Computed values

Task: estimate the r2SCAN result for Co₂Ga₃Y₂ (#12).
Answer: electrons per atom (filled shells, Ga 4p) 2.3 and band centre from the Fermi level (filled shells, Ga 4p) -3.05 eV

Task: estimate the r²SCAN+rVV10 result for LiBaCeSe3 (Cmcm).
Answer: electrons per atom (filled shells, Ba 5p) 6.0, band centre from the valence band top (filled shells, Ba 5p) -13.80 eV, electrons per atom (filled shells, Ce 5d) 1.8, electrons per atom (filled shells, Ce 4f) 1.2, band centre from the valence band top (filled shells, Ce 4f) -0.27 eV and electrons per atom (filled shells, Se 4p) 5.0

Task: estimate the r2SCAN result for Ca₂PtRhZn (#44).
Answer: electrons per atom (filled shells, Rh 4d) 8.9, band centre from the Fermi level (filled shells, Rh 4d) -1.85 eV, electrons per atom (filled shells, Pt 5d) 9.4, band centre from the Fermi level (filled shells, Pt 5d) -3.11 eV, electrons per atom (filled shells, Zn 3d) 10 and band centre from the Fermi level (filled shells, Zn 3d) -7.14 eV

Q: What does r2SCAN give for CoIr₉Nb₂ (#123)?
A: The electrons per atom (filled shells, Nb 4d) is 4.1, the band centre from the Fermi level (filled shells, Nb 4d) is -3.73 eV, the electrons per atom (filled shells, Co 3d) is 7.6, the band centre from the Fermi level (filled shells, Co 3d) is -3.02 eV, the electrons per atom (filled shells, Ir 5d) is 7.9 and the band centre from the Fermi level (filled shells, Ir 5d) is -3.54 eV.